r2SCAN meta-GGA run on HfPdKF₇ (space group Pnna) finished: bulk/shear modulus ratio = 1.78, compressional wave velocity = 3.82 km/s, speed of sound (transverse waves) = 2.17 km/s, mean acoustic wave velocity = 2.41 km/s, Debye temperature θ_D = 295 K, κ_ph,min = 0.77 W/(m·K)
r2SCAN meta-GGA run on Al₂CoFe (space group P4/mmm) (remark: metallic, and in good metals electrons carry most of the heat) finished: bulk/shear modulus ratio = 1.18, compressional wave velocity = 6.72 km/s, speed of sound (transverse waves) = 4.24 km/s, mean acoustic wave velocity = 4.67 km/s, Debye temperature θ_D = 611 K, κ_ph,min = 1.6 W/(m·K)
r2SCAN meta-GGA run on GaNi₂SeS₂ (space group P1) finished: bulk/shear modulus ratio = 2.45, compressional wave velocity = 4.78 km/s, speed of sound (transverse waves) = 2.45 km/s, mean acoustic wave velocity = 2.75 km/s, Debye temperature θ_D = 308 K, κ_ph,min = 0.77 W/(m·K)
r2SCAN meta-GGA run on In₈Mg (space group I4/mmm) (remark: metallic, and in good metals electrons carry most of the heat) finished: bulk/shear modulus ratio = 7.52, compressional wave velocity = 2.75 km/s, speed of sound (transverse waves) = 0.92 km/s, mean acoustic wave velocity = 1.05 km/s, Debye temperature θ_D = 106 K, κ_ph,min = 0.30 W/(m·K)
r2SCAN meta-GGA run on LiEuO2 (space group Pnma) finished: bulk/shear modulus ratio = 2.29, compressional wave velocity = 5.36 km/s, speed of sound (transverse waves) = 2.82 km/s, mean acoustic wave velocity = 3.15 km/s, Debye temperature θ_D = 397 K, κ_ph,min = 1.1 W/(m·K)
r2SCAN meta-GGA run on Ni₂MnNb (space group P4/mmm) (remark: metallic, and in good metals electrons carry most of the heat) finished: bulk/shear modulus ratio = 1.95, compressional wave velocity = 5.87 km/s, speed of sound (transverse waves) = 3.24 km/s, mean acoustic wave velocity = 3.61 km/s, Debye temperature θ_D = 461 K, κ_ph,min = 1.3 W/(m·K)
r2SCAN meta-GGA run on Sr3Rh7B2 (space group R-3m) (remark: metallic, and in good metals electrons carry most of the heat) finished: bulk/shear modulus ratio = 2.53, compressional wave velocity = 4.80 km/s, speed of sound (transverse waves) = 2.44 km/s, mean acoustic wave velocity = 2.74 km/s, Debye temperature θ_D = 320 K, κ_ph,min = 0.83 W/(m·K)
r²SCAN+rVV10 run on HgEuGeSe₄ (space group Ama2) finished: bulk/shear modulus ratio = 1.91, compressional wave velocity = 3.15 km/s, speed of sound (transverse waves) = 1.75 km/s, mean acoustic wave velocity = 1.95 km/s, Debye temperature θ_D = 194 K, κ_ph,min = 0.41 W/(m·K)